First-principles data

Formula, Symmetry, System, Theory, Remark, Length of the most stretched Si–N bond at 17.5% shear strain [angstrom], Length of the most stretched Si–N bond at 21% shear strain [angstrom], Length of the most stretched Si–N bond at 24.5% shear strain [angstrom], Length of the most stretched Si–N bond at 28% shear strain [angstrom], Length of the most stretched Si–N bond at 31.5% shear strain [angstrom], Length of the most stretched Si–N bond at 35% shear strain [angstrom]
trigonal Si₃N₄, P31c, "α-Si₃N₄ structure type, shear on the (0001) plane along [112̄0], all other stress components relaxed", r2SCAN meta-GGA, "the indices depend on the axes' setting, which may be turned 180° about c from the usual one", 1.811, 1.835, 1.862, 1.902, 1.962, 2.113